With GGA-PBEsol, we obtain for the point defect Cu(Ni) (site 3 of 4) in tetragonal Ni4Pt7CoFe2 (#99) (12.5% Cu) an electronic DOS in a window of about ±0.4 eV centered on the Fermi energy of 1.218 states/eV per atom, a DOS spin polarization near EF of -32.53 %, a net spin magnetization integrated over the cell of 24.36 μ_B and a maximum local spin moment of 2.914 μ_B.
Calculations on orthorhombic CoNbTe2 (#64) with rVV10 yield a formation energy of -0.30 eV/atom.
With GGA-PBEsol, we obtain for tetragonal Co2Sr3O4Cl2 (#139) a lowest optical-branch frequency at the BZ center (negative for an imaginary mode) of 74.99 1/cm.
Calculations on the point defect Ag(Au) (site 4 of 5) in tetragonal CuAu14Mg (#123) (1 in 28) with vdW-DF2 yield an electronic DOS in a window of about ±0.4 eV centered on the Fermi energy of 0.293 states/eV per atom.